r²SCAN run on titanium molybdenum silicide (TiMoSi₄) (C2/m) finished: Ti 3d projected DOS at the Fermi level (states/eV per Ti atom) = 0.81, Mo 4d projected DOS at the Fermi level (states/eV per Mo atom) = 0.34, Si 3p projected DOS at the Fermi level (states/eV per Si atom) = 0.12
r²SCAN run on intermetallic IrSnBi (F4̄3m) finished: Ir 5d projected DOS at the Fermi level (states/eV per Ir atom) = 0.47, Sn 5s projected DOS at the Fermi level (states/eV per Sn atom) = 0.16, Sn 5p projected DOS at the Fermi level (states/eV per Sn atom) = 0.47, Bi 6s projected DOS at the Fermi level (states/eV per Bi atom) = 0.11, Bi 6p projected DOS at the Fermi level (states/eV per Bi atom) = 0.44
r²SCAN run on CaCo2B2 (I4/mmm) finished: Ca 3d projected DOS at the Fermi level (states/eV per Ca atom) = 0.12, Co 3d projected DOS at the Fermi level (states/eV per Co atom) = 0.20, B 2p projected DOS at the Fermi level (states/eV per B atom) = 0.11
r²SCAN run on lanthanum nickel palladium germanide (LaNiPdGe₂) (I4̄m2) finished: La 5d projected DOS at the Fermi level (states/eV per La atom) = 0.76, La 4f projected DOS at the Fermi level (states/eV per La atom) = 0.075, Ni 3d projected DOS at the Fermi level (states/eV per Ni atom) = 0.96, Pd 4d projected DOS at the Fermi level (states/eV per Pd atom) = 0.35, Ge 4s projected DOS at the Fermi level (states/eV per Ge atom) = 0.046, Ge 4p projected DOS at the Fermi level (states/eV per Ge atom) = 0.39
r²SCAN run on NbV3Cr4 (P4/mmm) finished: Nb 4d projected DOS at the Fermi level (states/eV per Nb atom) = 0.76, V 3d projected DOS at the Fermi level (states/eV per V atom) = 0.93, Cr 3d projected DOS at the Fermi level (states/eV per Cr atom) = 0.68
r2SCAN+rVV10 run on Cs3AgCa2Cl9 (P-3m1) finished: Ag 4d projected DOS at the Fermi level (states/eV per Ag atom) = 2.94, Ca 3d projected DOS at the Fermi level (states/eV per Ca atom) = 0.11, Cl 3p projected DOS at the Fermi level (states/eV per Cl atom) = 0.51
r²SCAN run on intermetallic Pt₃Au (Pm3̄m) finished: Pt 5d projected DOS at the Fermi level (states/eV per Pt atom) = 0.99, Au 5d projected DOS at the Fermi level (states/eV per Au atom) = 0.16
r²SCAN run on yttrium scandium zirconium oxide (Y₂ScZrO) (P4/mmm) finished: Y 4d projected DOS at the Fermi level (states/eV per Y atom) = 0.85, Sc 3d projected DOS at the Fermi level (states/eV per Sc atom) = 0.90, Zr 4d projected DOS at the Fermi level (states/eV per Zr atom) = 1.50, O 2p projected DOS at the Fermi level (states/eV per O atom) = 0.019
r2SCAN+rVV10 run on Y5Rh2Te2 (Cmce) finished: Y 4d projected DOS at the Fermi level (states/eV per Y atom) = 0.61, Rh 4d projected DOS at the Fermi level (states/eV per Rh atom) = 0.14, Te 5s projected DOS at the Fermi level (states/eV per Te atom) = 0.006, Te 5p projected DOS at the Fermi level (states/eV per Te atom) = 0.074
r²SCAN run on NbFe4Co (F-43m) finished: Nb 4d projected DOS at the Fermi level (states/eV per Nb atom) = 0.84, Fe 3d projected DOS at the Fermi level (states/eV per Fe atom) = 0.78, Co 3d projected DOS at the Fermi level (states/eV per Co atom) = 1.90
r²SCAN run on La3Pd3Ge (Imm2) finished: La 5d projected DOS at the Fermi level (states/eV per La atom) = 0.64, La 4f projected DOS at the Fermi level (states/eV per La atom) = 0.080, Pd 4d projected DOS at the Fermi level (states/eV per Pd atom) = 0.11, Ge 4s projected DOS at the Fermi level (states/eV per Ge atom) = 0.035, Ge 4p projected DOS at the Fermi level (states/eV per Ge atom) = 0.47
r²SCAN run on intermetallic SmPdIn (P6̄2m) finished: Sm 5d projected DOS at the Fermi level (states/eV per Sm atom) = 1.17, Pd 4d projected DOS at the Fermi level (states/eV per Pd atom) = 0.23, In 5s projected DOS at the Fermi level (states/eV per In atom) = 0.041, In 5p projected DOS at the Fermi level (states/eV per In atom) = 1.02
r²SCAN run on intermetallic WPd₇ (I4/mmm) finished: W 5d projected DOS at the Fermi level (states/eV per W atom) = 1.75, Pd 4d projected DOS at the Fermi level (states/eV per Pd atom) = 0.48
r²SCAN run on europium technetium oxide (Eu₃TcO₆) (R3̄) finished: Eu 5d projected DOS at the Fermi level (states/eV per Eu atom) = 0.038, Eu 4f projected DOS at the Fermi level (states/eV per Eu atom) = 3.23, Tc 4d projected DOS at the Fermi level (states/eV per Tc atom) = 0.28, O 2p projected DOS at the Fermi level (states/eV per O atom) = 0.12
r²SCAN run on hafnium zirconium bismuth arsenide (HfZrBiAs) (P6̄m2) finished: Hf 5d projected DOS at the Fermi level (states/eV per Hf atom) = 0.41, Zr 4d projected DOS at the Fermi level (states/eV per Zr atom) = 0.51, Bi 6s projected DOS at the Fermi level (states/eV per Bi atom) = 0.005, Bi 6p projected DOS at the Fermi level (states/eV per Bi atom) = 0.038, As 4s projected DOS at the Fermi level (states/eV per As atom) = 0.001, As 4p projected DOS at the Fermi level (states/eV per As atom) = 0.021
r²SCAN run on intermetallic CaAg₃ (P6₃/mmc) finished: Ca 3d projected DOS at the Fermi level (states/eV per Ca atom) = 0.42, Ag 4d projected DOS at the Fermi level (states/eV per Ag atom) = 0.034